formula  symmetry  system  method  remark  result
diamond-cubic Ge  Fd-3m  C$_\text{i}$, spin magnetic moments of 1 and 0 μB in charge states +1 and 0, respectively  HSE06  the spin is unsure; such values missed their lab check  emission width at 0 K (electron capture at charge +1) 0.07 eV
beta-Si3N4  P63/m  Hg on Si's site, net spin 1 μB at charge -3 and 0 μB at charge -4  DD-r2SCAN  it has rearranged away from the named sites; one charge is never the lowest (negative U); an unsure charge correction; such values missed their lab check  emission width at 0 K (hole capture at charge -4) 0.47 eV
4H-CSi  P6$_{3}$mc  Nb$_\text{Si}$, at the k site of Si, total magnetic moment 1 μ_B for q = 0 and 2 μ_B for q = -1  HISS  such values missed their lab check  emission width at 0 K (hole capture at charge -1) 0.36 eV
rutile (O$_{2}$Ti)  -  Ag$_\text{Ti}$, net magnetization 0 μB (q = -1), 1 μB (q = -2), metastable geometry for q = -2  DD-r2SCAN  the spin is unsure; a lower electronic state was found; depends on the cell's size; such values missed their lab check  emission width at 0 K (electron capture at charge -1) 0.54 eV
c-Si  -  (V$_\text{Si}$ + Li$_\text{i}$) complex, spin magnetic moments of 3 and 2 μB in charge states 0 and -1, respectively  HISS  the spin is unsure; such values missed their lab check  emission width at 0 K (electron capture at charge 0) 0.16 eV; emission width at 0 K (hole capture at charge -1) 0.15 eV
monoclinic HfO$_{2}$  -  S$_\text{O}$, O site type: 3 × Hf at mean 2.08 Å, spin polarization 1 μB at q = +3 and 0 μB at q = +2  HSE06  it has rearranged away from the named sites; one charge is never the lowest (negative U); such values missed their lab check  emission width at 0 K (electron capture at charge +3) 0.43 eV
GaInO$_{4}$Zn  P2/m  Pt$_\text{Ga}$, cation-ordered cell, M = 1 μB at charge +2, M = 0 μB at charge +1  DD-r2SCAN  such values missed their lab check  emission width at 0 K (electron capture at charge +2) 0.48 eV
α-quartz SiO2  P3221  interstitial Pt, net spin 1 μB at charge +1 and 0 μB at charge 0  DD-r2SCAN  such values missed their lab check  emission width at 0 K (electron capture at charge +1) 0.53 eV; emission width at 0 K (hole capture at charge 0) 0.55 eV
monoclinic O$_{2}$Zr  P2$_{1}$/c  Ge$_\text{Zr}$, spin magnetic moments of 1 and 0 μB in charge states -1 and -2, respectively  DD-r2SCAN  one charge is never the lowest (negative U); the host also self-traps holes; such values missed their lab check  emission width at 0 K (hole capture at charge -2) 0.60 eV
wurtzite GaN  P63mc  interstitial Ir, net spin 0 μB at charge +1 and 1 μB at charge 0  HSE06  a lower electronic state was found; such values missed their lab check  emission width at 0 K (hole capture at charge 0) 0.31 eV
α-Al2O3  R-3c  Hf on Al's site, net spin 0 μB at charge +1 and 1 μB at charge 0  HSE06  such values missed their lab check  emission width at 0 K (hole capture at charge 0) 0.71 eV